| crystal | symmetry | functional | colour CIELAB (L*) | colour CIELAB (a*) | colour CIELAB (b*) | colour CIELAB (C*) |
|---|---|---|---|---|---|---|
| Y3Pt4Si4 | Immm, no. 71 | r2SCAN meta-GGA | 71 | -2 | 16 | 16 |
| V3Fe3Al2 | R3m | r2SCAN meta-GGA | 83 | -1 | -1 | 2 |
| Sc5NiGa2 | Pbam | r2SCAN meta-GGA | 74 | 5 | 2 | 5 |
| BaAu5Sn2 | Immm, no. 71 | r2SCAN meta-GGA | 82 | -2 | 5 | 6 |
| Zr3Ru2Si4 | C2/m, no. 12 | r2SCAN meta-GGA | 76 | 1 | 2 | 2 |
| NbIr6Al5 | Immm, no. 71 | r2SCAN meta-GGA | 76 | 0.00 | -1 | 1 |
| Th2CP | R-3m, no. 166 | r2SCAN meta-GGA | 63 | 3 | -2 | 4 |
| Fe3Se4 | C2/m | r2SCAN meta-GGA | 72 | -1 | 8 | 9 |